Calculated properties

* hexagonal Be5 Ti1 in P6/mmm: DFT-HSE06 density of electronic states g(E) within roughly 0.2 eV on either side of the Fermi level 0.167 states/eV per atom
* trigonal Ge2 La1 Ni2 Ta1 in P-3m1: LAK density of electronic states g(E) within roughly 0.2 eV on either side of the Fermi level 0.709 states/eV per atom
* MgYZn4 in P6/mmm: HISS density of electronic states g(E) within roughly 0.2 eV on either side of the Fermi level 0.401 states/eV per atom
* tetragonal Au3 In1 Sb2 in I4/mmm, +3.6% [100]/[001] shear strain: DFT-HSE06 density of electronic states g(E) within roughly 0.2 eV on either side of the Fermi level 0.315 states/eV per atom
* cubic Al1 Mn1 Ni1 Ru1 in F-43m: mBEEF density of electronic states g(E) within roughly 0.2 eV on either side of the Fermi level 0.474 states/eV per atom, average band velocity magnitude at E_F 1.912 10⁵ m/s, degree of spin polarisation around E_F 74.32 %, highest spin magnetic moment among all atomic sites 3.493 μ_B
* VTa2 in P-3m1, on the lattice of VMo2: TASK density of electronic states g(E) within roughly 0.2 eV on either side of the Fermi level 1.195 states/eV per atom, average band velocity magnitude at E_F 3.885 10⁵ m/s
* hexagonal Ba1 Pd1 Sn1 in P63/mmc: DFT-HSE06 density of electronic states g(E) within roughly 0.2 eV on either side of the Fermi level 0.917 states/eV per atom
* tetragonal Li1 Mg2 Zr1 in P4/mmm: DFT (LDA) density of electronic states g(E) within roughly 0.2 eV on either side of the Fermi level 0.740 states/eV per atom, average band velocity magnitude at E_F 4.256 10⁵ m/s
* trigonal Sc3 Se1 Te2 in P-3m1: sX-LDA density of electronic states g(E) within roughly 0.2 eV on either side of the Fermi level 0.599 states/eV per atom
* tetragonal Ni2 Ru1 W1 in I4/mmm: DFT (LDA) density of electronic states g(E) within roughly 0.2 eV on either side of the Fermi level 1.043 states/eV per atom, energy relative to the I-4m2 phase 27.69 meV/atom
* hexagonal Au5 Cu1 in P-62m: TM density of electronic states g(E) within roughly 0.2 eV on either side of the Fermi level 0.304 states/eV per atom
* cubic Cu1 V7 in Im-3m: DFT-r2SCAN density of electronic states g(E) within roughly 0.2 eV on either side of the Fermi level 1.300 states/eV per atom